DFT results

Task: estimate the DD-r2SCAN + one-dimensional multiphonon theory with HSE06 coupling result for Br<sub>O</sub> in m-HfO<sub>2</sub> (on O bonded to 3 Hf at 2.08 Å on average, magnetization 1 μB per cell at charge +4 and 0 μB per cell at charge +3) (remark: it has rearranged away from the named sites; one charge is never the lowest (negative U); the host also self-traps holes; the repulsion is overstated; such values missed their lab check badly, and real capture can be far faster).
Answer: direct nonradiative multiphonon hole capture cross section at T = 300 K, initial charge state +3 1.8e-23 cm²

Q: What does HSE06 + one-dimensional multiphonon theory give for the C<sub>Si</sub>–V<sub>Si</sub> complex in Si (total magnetic moment 0 μB for q = 0 and 1 μB for q = -1) (remark: the spin is unsure; may be a broken-symmetry spin state; from an extrapolated curve; other routes probably dominate; such values missed their lab check badly, and real capture can be far faster)?
A: The direct nonradiative multiphonon hole capture cross section at T = 300 K, initial charge state -1 is 4.6e-18 cm², the direct nonradiative multiphonon hole capture cross section at T = 150 K, initial charge state -1 is 9.7e-19 cm², the direct nonradiative multiphonon hole capture cross section at T = 450 K, initial charge state -1 is 2.3e-17 cm², the direct multiphonon rate coefficient for hole capture at T = 300 K into the defect with initial charge q = -1 is 7.2e-11 cm³/s and the E<sub>a</sub> of the hole-capture cross-section σ<sub>p</sub>(T) around 300 K (initial charge state q = -1) is 0.09 eV.

Q: What does DD-r2SCAN + one-dimensional multiphonon theory with HSE06 coupling give for Si on Ga's site next to a vacancy of N in wurtzite GaN (P63mc) (net spin 1 μB at charge +3 and 0 μB at charge +2, in a metastable form at charge +3) (remark: one charge is never the lowest (negative U); the pair isn't bound at some charges; the repulsion is overstated; depends on where the coupling is taken; such values missed their lab check badly, and real capture can be far faster)?
A: The direct nonradiative multiphonon hole capture cross section at T = 300 K, initial charge state +2 is 5e-22 cm².

Task: estimate the DD-r2SCAN + one-dimensional multiphonon theory with HSE06 coupling result for Ru<sub>i</sub> in corundum (Al<sub>2</sub>O<sub>3</sub>) (total magnetic moment 2 μB for q = 0 and 1 μB for q = -1) (remark: the spin is unsure; a lower electronic state was found; one charge is never the lowest (negative U); one vibration describes it poorly; from an extrapolated curve; such values missed their lab check badly, and real capture can be far faster).
Answer: direct MPE electron capture cross section at 300 K (initial charge 0) 9.4e-20 cm²